{"compound": "ZrTe4", "space_group": "P4/mcc", "method": "r²SCAN", "volume per atom [Å^3/atom]": 32.6}